First-principles data

CuMg3Y3Zn2 (space group No. 189)
functional: r2SCAN
minimum magnesium–copper bond distance d_min: 2.74 Å
minimum magnesium–zinc bond distance d_min: 2.91 Å
minimum yttrium–copper bond distance d_min: 3.06 Å

Mg6MnO8Zn (space group No. 123)
functional: r2SCAN+U
minimum zinc–oxygen bond distance d_min: 2.07 Å
minimum magnesium–oxygen bond distance d_min: 2.10 Å
minimum manganese–oxygen bond distance d_min: 2.13 Å

C4H24Cl7LuN4 (space group No. 32)
functional: r2SCAN+rVV10
minimum nitrogen–hydrogen bond distance d_min: 1.02 Å
minimum hydrogen–carbon bond distance d_min: 1.08 Å
minimum hydrogen–chlorine bond distance d_min: 2.14 Å
minimum lutetium–chlorine bond distance d_min: 2.54 Å

CeCl8GaSn2 (space group No. 2)
functional: r2SCAN+U
minimum tin–chlorine bond distance d_min: 2.54 Å
minimum cerium–chlorine bond distance d_min: 2.77 Å
minimum gallium–chlorine bond distance d_min: 2.96 Å

ordered Sn2Se2.5S0.5 (space group No. 12)
functional: r2SCAN+rVV10
minimum tin–selenium bond distance d_min: 2.71 Å
minimum tin–sulfur bond distance d_min: 2.83 Å

MnTa3S6 (space group P6322)
functional: r2SCAN
minimum tantalum–sulfur bond distance d_min: 2.47 Å
minimum manganese–sulfur bond distance d_min: 2.52 Å

Co2CuSc4Zn (space group No. 166)
functional: r2SCAN
minimum scandium–copper bond distance d_min: 2.75 Å
minimum scandium–cobalt bond distance d_min: 2.77 Å
minimum scandium–zinc bond distance d_min: 2.80 Å

C4H24B2MgN4 (space group P21212)
functional: r2SCAN+rVV10
minimum nitrogen–hydrogen bond distance d_min: 1.02 Å
minimum hydrogen–carbon bond distance d_min: 1.09 Å
minimum hydrogen–boron bond distance d_min: 1.21 Å
minimum hydrogen–magnesium bond distance d_min: 2.02 Å

VWCo6 (space group P-6m2)
functional: r2SCAN
shortest Co–Co distance: 2.44 Å
minimum vanadium–cobalt bond distance d_min: 2.50 Å
minimum tungsten–cobalt bond distance d_min: 2.51 Å

MoPt2Rh5 (space group No. 55)
functional: r2SCAN
minimum molybdenum–rhodium bond distance d_min: 2.65 Å
minimum rhodium–platinum bond distance d_min: 2.68 Å

Ag2AlF6Li (space group No. 225)
functional: r2SCAN
minimum aluminum–fluorine bond distance d_min: 1.81 Å
minimum lithium–fluorine bond distance d_min: 2.00 Å
minimum silver–fluorine bond distance d_min: 2.70 Å

NaTcMnAs2 (space group I-4m2)
functional: r2SCAN
minimum manganese–arsenic bond distance d_min: 2.46 Å
minimum technetium–arsenic bond distance d_min: 2.46 Å
minimum sodium–arsenic bond distance d_min: 3.23 Å

Tl3PaF7 (space group Cm)
functional: r2SCAN
minimum protactinium–fluorine bond distance d_min: 2.20 Å
minimum thallium–fluorine bond distance d_min: 2.53 Å

Ca2LiN3Si (space group No. 14)
functional: r2SCAN
minimum silicon–nitrogen bond distance d_min: 1.70 Å
minimum lithium–nitrogen bond distance d_min: 1.94 Å
minimum calcium–nitrogen bond distance d_min: 2.34 Å

CuPt3Sr2 (space group No. 166)
functional: r2SCAN
minimum platinum–copper bond distance d_min: 2.69 Å
minimum strontium–platinum bond distance d_min: 3.14 Å

ClErH2 (space group No. 164)
functional: r2SCAN+rVV10
minimum erbium–hydrogen bond distance d_min: 2.11 Å
minimum erbium–chlorine bond distance d_min: 2.73 Å